Computed values

1. CAN-SiO₂ (480 K, 6 bar), 10% SF6 in N2, emptied to 0.02 bar: the DFT code (rVV10) fraction desorbed 41.0 %